Compound, Method, Result
cyclo[CH(SiH2)CHCHCHCH]* on Ni/Si-terminated NiSi(111), rev-vdW-DF2, "closest Si(ads)–Ni(surf) contact 2.31 angstrom; closest C(ads)–Si(surf) contact 1.90 angstrom; closest C(ads)–Ni(surf) contact 2.13 angstrom; max. Si-H bond length (adsorbate) 1.51 angstrom; d_Si–C of the adsorbed species 1.91 angstrom; r_max(C–C), adsorbate-internal bonds 1.54 angstrom"
"SiH2 on Ni-terminated δ-Ni2Si(100), axes b < a < c", rev-vdW-DF2, closest Si(ads)–Ni(surf) contact 2.23 angstrom; shortest Si-Si bond length at the adsorbate/surface interface 2.86 angstrom; closest H(ads)–Ni(surf) contact 1.62 angstrom; max. Si-H bond length (adsorbate) 1.67 angstrom